Computed values

| formula | symmetry | system | theory | remark | result | observed |
|---|---|---|---|---|---|---|
| orthorhombic terbium manganite | - | - | LDA+U, by the generalised Bloch theorem | - | gain of a spin spiral over the lowest collinear order, by the generalised Bloch theorem 0.0 meV per magnetic atom | - |
| hexagonal WRe₄OsC₃ | P6₃mc | - | r2SCAN | - | energy of formation -0.08 eV per atom | - |
| hexagonal TiWS₄ | P6₃/mmc | - | r2SCAN+rVV10 | - | density 5.31 g/cm³; energy above competing phases 40 meV/atom; cohesive energy 5.45 eV/atom; states at Fermi level 0.15 per eV per atom | - |
| cubic Cs₂ErInBr₆ | Fm3̄m | - | r2SCAN+rVV10 | - | volume 39.6 Å³ per atom | - |
| cubic Ca₂Cu₃Mn₃Tc₈O₂₄ | Pm3̄ | - | HSE06 | the magnetic order is undecided | net moment 0.15 μB per atom | - |
| orthorhombic ruthenium disulfide (RuS₂) | Pnnm | - | r2SCAN | - | energy of formation -0.67 eV per atom | RuS2 (Pa-3): formation enthalpy = -48.1 kcal/mol (298 K) |
| Ge3N4 | Cmmm | - | r2SCAN | - | theoretical band gap 0.44 eV | - |
| tetragonal FeRhAl₂ | I4/mmm | (213) facet | r2SCAN | - | work function 4.48 eV | - |
| orthorhombic Fe₂O(AsF₆)₄F | Pmc2₁ | - | r2SCAN+U+rVV10 | - | largest atomic moment 3.66 μB; magnetisation 0.00 T; lead of parallel spins over the best other order -7 meV per magnetic atom | - |
| Sr4MgPdSi2 | I4/mcm | - | r2SCAN | - | net moment 0.00 μB per atom | - |
| AlSi6 | Pmm2 | no spin | r2SCAN | - | density 2.34 g/cm³; cohesive energy 4.48 eV/atom; states at Fermi level 0.083 per eV per atom | - |
| tetragonal BeSiP₂ | I4̄2d | - | diffusion Monte Carlo on cohesion (with LDA's fixed nodes) | - | cohesive energy by diffusion Monte Carlo 4.14 eV per atom | - |
| triclinic Ca₄C₃ | P1̄ | - | r2SCAN | - | energy of formation -0.12 eV per atom | - |
| XeBr2 | Pmc21 | - | r2SCAN+rVV10 | - | theoretical band gap 1.59 eV | - |
| V8MoGe | P2/m | - | r2SCAN | the magnetic order is undecided | largest atomic moment 0.22 μB; magnetisation 0.03 T; size of the spin polarisation at Fermi level 5 %; lead of parallel spins over the best other order 0.0 meV per magnetic atom | - |
| trigonal Be₆Al₂O₉ | P3̄1m | - | HSE06 | - | net moment 0.00 μB per atom | - |